clean W(110), C atom (bonded to H and 2 C, and to 2 W of the surface; one of 3 alike) of intact adsorbed HfCp(NMe2)3, adsorbed at an areal density of 0.88/nm²
functional: r²SCAN ΔSCF on r²SCAN+rVV10 geometries
remark: its lab check passed, but had no case like this; partly dissociated, with a bond stretched by over 18%
EB(C 1s) (EF = 0, calibrated to one experimental line): 284.16 eV

bare anatase TiO2(101), reaction Ti(CF3COO)4* + 4 H* (on O) → Ti vacancy holding 4 H + Ti(CF3COO)4(g) at a top Ti atom (originally bonded to 5 O), 1.55 nm^2 surface supercell
functional: r²SCAN+rVV10
remark: not checked against measurements; a state may be metastable; the last uptake includes an O atom's return to its site
energy cost of releasing the etch product from the surface into the gas phase: 4.36 eV